DFT results

substitutional Sn on one Al site 5.3 Å below the Al-terminated Al<sub>3</sub>Ta(110) surface was studied in RPBE on rescaled rev-vdW-DF2 geometries (remark: the same calculation in rev-vdW-DF2 missed its lab check on pure metals), where its E<sub>f</sub>(Sn_Al) with μ_Sn from solid α-Sn and μ_Al from solid Al equals 1.19 eV. Within r2SCAN+rVV10 on rescaled rev-vdW-DF2 geometries, Ti_Ni in δ-Ni<sub>2</sub>Si(100) (Ni-terminated, 3.8 Å below the surface) (indices refer to a cell with b < a < c) (remark: the same calculation in rev-vdW-DF2 missed its lab check on pure metals; the clean slab may be magnetic) is found to have a reaction energy for substituting Ti for Ni, consuming solid Ti and forming ferromagnetic solid Ni of 0.66 eV. a substitutional Si impurity at a lattice site 2.2 Å beneath the (111) surface of Rh was studied in BEEF-vdW on rescaled rev-vdW-DF2 geometries (remark: the same calculation in rev-vdW-DF2 missed its lab check on pure metals), where its substitution energy E<sub>sub</sub> (Si on the Rh site, elemental solid reference states) equals -1.53 eV and its energy of the impurity at this site relative to the same kind of site 4.3 Å deep (negative means more stable here) equals -0.37 eV. Hf_W in WSi<sub>2</sub>(112) (tetragonal, Si-terminated, site depth 1.2 Å) was studied in rev-vdW-DF2 (remark: this method missed its lab check on pure metals), where its substitution energy E<sub>sub</sub> (Hf on the W site, elemental solid reference states) equals -0.26 eV and its energy of the impurity at this site relative to the same kind of site 5.1 Å deep (negative means more stable here) equals -0.54 eV.